First-principles data

α-AlF3(01-12) plus one AlF3 unit, ligand transfer F* + Ga(NMe2)3 → NMe2* + GaF(NMe2)2, which hands NMe2 to the added Al atom (originally bonded to 5 F), 1.92 nm² cell by rev-vdW-DF2//r2SCAN+rVV10 (remark: r2SCAN+rVV10 missed its lab check on barriers; a higher saddle may lie on the way; the saddle may be that of another motion) => forward activation barrier starting from the adsorbed reactant 1.41 eV, ETS relative to the separated reactants -0.55 eV, transition-state energy relative to the adsorbed products 1.42 eV
Br-terminated Si(111) with one Br per top-layer Si atom, etch step (*Si)3SiBr + Cl(g) → Si-Cl-Si, with the radical bridging the two atoms whose bond has parted (Cl• breaking the Si-Si back bond), 1.15 nm² cell by HSE06-D3(BJ)//r2SCAN+rVV10 with a CCSD(T) cluster correction (remark: this method missed its lab check on barriers; a higher saddle may lie on the way; a lower path may exist; any barrier to the etchant's arrival is left out; semilocal DFT tends to lower or remove radicals' barriers; the gas has taken charge in one state, which semilocal DFT tends to put too low; the saddle covers only a later part of the step) => forward activation barrier starting from the adsorbed reactant 1.07 eV
α-cristobalite SiO2(101) surface with 4.9 single silanol groups/nm², reaction Sn-O-H* + InMe3 → Sn-O-InMe2* + CH4 (next cycle's ligand exchange; following O-H* + SnCl4 → O-SnCl3* + HCl and then O-SnCl3* + H2O → O-SnCl2(OH)* + HCl and then O-SnCl2(OH)* + H2O → O-SnCl(OH)2* + HCl and then O-SnCl(OH)2* + H2O → O-Sn(OH)3* + HCl; the grafted Sn is bonded to one O and one OH of the surface), 1.63 nm² cell by rev-vdW-DF2//r2SCAN+rVV10 (remark: r2SCAN+rVV10 missed its lab check on barriers; other bonds change too; the starting surface has a lower form) => E(TS) − E(adsorbed reactants) 0.50 eV, energy of the transition state with respect to the infinitely separated reactants -0.33 eV, reverse energy barrier from the product state before desorption 1.46 eV, overall ΔE‡ including the desorption step (greatest rise from any state to any that follows it) 0.50 eV
β-Si3N4(0001) with a mixed termination of 6.0 NH2 nm⁻² and 6.0 NH nm⁻², etch step (*N)2(*NH)SiF + HF(g) + H2O(g) → (*N)2SiF2···*NH2 + H2O(g) (HF adding across the Si-N back bond (to *NH), with H2O as the proton's relay; biaxially strained by +4%), 1.62 nm² cell by HSE06-D3(BJ)//r2SCAN+rVV10 with a CCSD(T) cluster correction (remark: r2SCAN+rVV10 missed its lab check on barriers; the saddle covers only part of the step) => E(TS) − E(adsorbed reactants) 1.59 eV, effective activation energy Ea,eff (largest rise from any state to any subsequent state, desorption included) 1.59 eV
clean Ir(111), reaction OMe* → H2C=O* + H* (ligand's decomposition on a metal; following MeOH → OMe* + H), 1.02 nm² cell by rev-vdW-DF2//r2SCAN+rVV10 => reaction barrier 0.26 eV, reverse activation barrier Ea(rev) 0.20 eV
H-terminated Ge(111) with one H per top-layer Ge atom, etch step (*Ge)GeH2Cl + H(g) → *Ge• + GeH3Cl(g) (H• breaking the last Ge-Ge back bond), 1.25 nm² cell by RPBE//r2SCAN+rVV10 (remark: r2SCAN+rVV10 missed its lab check on barriers; semilocal DFT tends to lower or remove radicals' barriers) => forward activation barrier starting from the adsorbed reactant 0.14 eV, ETS relative to the separated reactants 0.18 eV, transition-state energy relative to the adsorbed products 1.47 eV, Ea,overall (largest rise from any state to a later one, incl. desorption) 0.18 eV
hydroxylated m-HfO2(-111) surface with 2.3 nm⁻² terminal and 2.3 nm⁻² bridging OH, reaction O-H* + O-SiH2(NEt2)* → (O)2SiH2* + HNEt2 (later ligand exchange; following O-H* + SiH2(NEt2)2 → O-SiH2(NEt2)* + HNEt2; the grafted Si is bonded to one O of the surface), 1.31 nm² cell by rev-vdW-DF2//r2SCAN+rVV10 (remark: r2SCAN+rVV10 missed its lab check on barriers; other bonds change too) => energy barrier 0.68 eV, reverse energy barrier from the product state before desorption 0.23 eV
a-Al2O3 with 7.2 F/nm², ligand transfer F* + SiCl(CH3)3 → Cl* + SiF(CH3)3, which hands Cl to a top Al atom (originally bonded to 2 O and 2 F), 1.11 nm² cell by RPBE//r2SCAN+rVV10 (remark: r2SCAN+rVV10 missed its lab check on barriers; one patch of a glass that a learned potential made; the barrier may be largely the molecule's release from another site; the surface is metastable, as it has a lower form) => forward activation barrier starting from the adsorbed reactant 1.10 eV, ETS relative to the separated reactants 0.93 eV, transition-state energy relative to the adsorbed products 0.67 eV